Q: What does PBE+D4 give for a neutral Al-on-Cd antisite in Al2Cd (I4/mmm) (27-atom cell)?
A: The density of states within about 0.4 eV of the Fermi level is 0.398 states/eV per atom.

Task: estimate the GFN1-xTB (tight binding) result for NbMoS4 (P-6m2).
Answer: density of states within about 0.4 eV of the Fermi level 0.469 states/eV per atom